Crystal	Case	Functional	Remark	Result
Cl interstitial in amorphous In-Ga-Zn-O (In:Ga:Zn = 1:3:6)	charge -1, as a chloride ion, with Cl bonded to Zn at 2.36 Å, Zn at 2.51 Å	r2SCAN	a learned potential made the glass	highest harmonic LVM wavenumber of the defect in a rigid host 225 cm⁻¹; atoms-in-molecules (AIM) charge on that chlorine atom -0.69 e
substitutional F at the O site in a-InGaZnO with In:Ga:Zn = 2:3:1	charge +1, as a fluoride ion, with F bonded to Ga at 1.98 Å, In at 2.21 Å, Zn at 2.38 Å	r2SCAN	a learned potential made the glass	highest harmonic LVM wavenumber of the defect in a rigid host 405 cm⁻¹; atoms-in-molecules (AIM) charge on that fluorine atom -0.81 e
interstitial Cl in amorphous InGaZnO4	charge -1, as a chloride ion, with Cl bonded to Zn at 2.35 Å, In at 2.49 Å	r2SCAN	a learned potential made the glass	highest harmonic LVM wavenumber of the defect in a rigid host 268 cm⁻¹; atoms-in-molecules (AIM) charge on that chlorine atom -0.63 e
substitutional N at the O site in a-InGaZnO with In:Ga:Zn = 2:1:3	charge -1, as a nitride ion, with N bonded to Ga at 1.86 Å, Zn at 1.90 Å, Zn at 1.98 Å, In at 2.08 Å	r2SCAN	a learned potential made the glass	highest harmonic LVM wavenumber of the defect in a rigid host 681 cm⁻¹; atoms-in-molecules (AIM) charge on that nitrogen atom -1.55 e
water interstitial (H2O or 2 OH) in amorphous In-Ga-Zn oxide of atomic ratio In:Ga:Zn = 1:4:1	charge 0, as a whole molecule, with O bonded to In at 2.31 Å	r2SCAN	a learned potential made the glass	highest harmonic LVM wavenumber of the defect in a rigid host 3599 cm⁻¹; atoms-in-molecules (AIM) charge on that oxygen atom -1.28 e
F on O's site in amorphous In-Ga-Zn oxide (In:Ga:Zn = 2:1:1)	charge -1, as a fluoride ion, with two electrons trapped near it, with F bonded to Zn at 2.03 Å, In at 2.17 Å, Ga at 2.19 Å	r2SCAN	a learned potential made the glass; in a larger cell the conduction band may take its electrons	highest harmonic LVM wavenumber of the defect in a rigid host 394 cm⁻¹; atoms-in-molecules (AIM) charge on that fluorine atom -0.80 e
N_O defect in amorphous Ga₂O₃	charge -1, as a nitride ion, with N bonded to Ga at 1.84 Å, Ga at 1.87 Å, Ga at 1.93 Å, Ga at 2.18 Å	r2SCAN	a learned potential made the glass	highest harmonic LVM wavenumber of the defect in a rigid host 858 cm⁻¹; atoms-in-molecules (AIM) charge on that nitrogen atom -1.64 e
F interstitial in amorphous In-Ga-Zn-O (In:Ga:Zn = 2:2:1)	defect charge -1, fluoride anion with In–F bonds of 2.19 Å, 2.25 Å and 2.56 Å	r2SCAN	a learned potential made the glass	highest harmonic LVM wavenumber of the defect in a rigid host 319 cm⁻¹; atoms-in-molecules (AIM) charge on that fluorine atom -0.80 e